Calculated properties

Compound & Case & Theory & Result \\
\hline
gaseous [Li(NEtMe)]2 & - & PBE0-D3(BJ) & dipole moment 0.00 D; HOMO energy -4.99 eV; computed HOMO-LUMO gap 4.41 eV; zero-point energy 578.7 kJ/mol; standard entropy at 298 K 472 J/(mol K); harmonic wavenumber of the strongest infrared band 2885 cm-1 \\
gaseous TiC10H30N6Si, the monomer of Ti2(C6H18N4Si)2(NMe2)4 (C6H18N4Si has SMILES CN(C)[Si]([N-2])(N(C)C)N(C)C) & from the crystal with space group P-1, 1 formula unit per primitive cell & rev-vdW-DF2 & dipole moment 3.56 D; lowest harmonic wavenumber 13 cm-1 \\
free pair of neutral helium and zinc atoms & lowest state found, positive when the dipole vector (− to +) points toward Zn & scalar-relativistic r²SCAN & dipole moment (2 Å apart) -1.39 D; dipole moment (2.2 Å apart) -0.99 D; dipole moment (2.4 Å apart) -0.68 D; dipole moment (2.6 Å apart) -0.47 D; dipole moment (2.8 Å apart) -0.31 D; dipole moment (3 Å apart) -0.21 D \\
gaseous Ge(iPr)4 & - & PBE0-D3(BJ) & dipole moment 0.00 D; HOMO energy -7.03 eV; computed HOMO-LUMO gap 6.80 eV; zero-point energy 985.5 kJ/mol; standard entropy at 298 K 577 J/(mol K); harmonic wavenumber of the strongest infrared band 3026 cm-1 \\
gaseous RuBr2(CO) & name: dibromo(carbonyl)ruthenium & ωB97M-V without VV10//ωB97X-D3(BJ) & dipole moment 0.03 D \\
gaseous WO(NH2NH)(OH)Cl2 & - & ωB97X-D3(BJ) & dipole moment 5.31 D \\
free pair of neutral gallium and ruthenium atoms & lowest state found, positive when the dipole vector (− to +) points toward Ru & scalar-relativistic r²SCAN & dipole moment (0.3 Å apart) -2.25 D; dipole moment (0.35 Å apart) -0.40 D; dipole moment (0.4 Å apart) 0.04 D; dipole moment (0.45 Å apart) 0.27 D; dipole moment (0.5 Å apart) 0.86 D; dipole moment (0.6 Å apart) 0.70 D \\
free pair of neutral tungsten and iridium atoms & lowest state found, positive when the dipole vector (− to +) points toward Ir & scalar-relativistic r²SCAN & dipole moment (0.45 Å apart) -0.93 D; dipole moment (0.5 Å apart) -0.70 D; dipole moment (0.6 Å apart) -2.33 D; dipole moment (0.7 Å apart) 0.02 D; dipole moment (0.8 Å apart) -2.64 D; dipole moment (0.9 Å apart) -1.93 D \\